Computed values

crystal	space group	case	functional	mean ε_trans [%]
InGaP2	P3m1	uniaxial strain ε = +0.8% along [0001]	LDA	-0.166
BaCdAsF	P4/nmm	+1% uniaxial strain along [001]	PBEsol	-0.256
wurtzite CdTe	P63mc	+0.5% uniaxial strain along [1-100]	PBEsol	-0.171
wurtzite aluminum nitride	P63mc	uniaxial strain ε = +1% along [0001]	PBEsol	-0.199
InAlN2	P3m1	uniaxial strain ε = +0.75% along [0001]	PBEsol	-0.189
Ga5P3As2	R3m	uniaxial strain ε = -1.5% along [1-100]	PBE	0.333
SnSi3	R3m	uniaxial strain ε = +1% along [11-20]	PBEsol	-0.242
HfTiSn2O8	P3m1	+1.5% uniaxial strain along [0001]	PBE	-0.597